Simulation summary

tetragonal Zr3TiN4H4 (#107) was studied in DFT (PBEsol) (remark: doubtful: the cell and its end members may not have kept one structure), where its mixing energy relative to ZrNH and TiNH in the P4/nmm structure equals 14.15 meV per atom. tetragonal ZrTi3N4H4 (#107) was studied in MS0 (remark: doubtful: it includes the strain energy of another functional's geometry), where its mixing energy relative to ZrNH and TiNH in the P4/nmm structure equals 15.41 meV per atom.